Calculated properties

Co2Ni3Al2 (C2/m), (100) surface, 3.7 Å film by HISS -> calculated bandgap energy 0.00 eV
NbCo5 (#216), tantalum-for-niobium substitution (Ta_Nb), 1-in-4 replacement by r2SCAN -> unit-cell parameter a 6.597 Å, average nearest-neighbor distance at the 16-coordinate dopant site 2.761 Å, relative variation of the volume per atom -0.163 %
PtBr2I2 (#2), neutral vacant iodine site (Va_I) (site 1 of 2), supercell of 30 atoms by DD-RSH-CAM -> net spin magnetisation per cell 1 Bohr magnetons, largest local magnetic moment (spin contribution) 0.373 Bohr magnetons
Na6FeS4 (#186), bismuth-for-iron substitution (Bi_Fe), 1-in-4 replacement by r2SCAN -> net spin magnetisation per cell 11 Bohr magnetons, largest local magnetic moment (spin contribution) 3.239 Bohr magnetons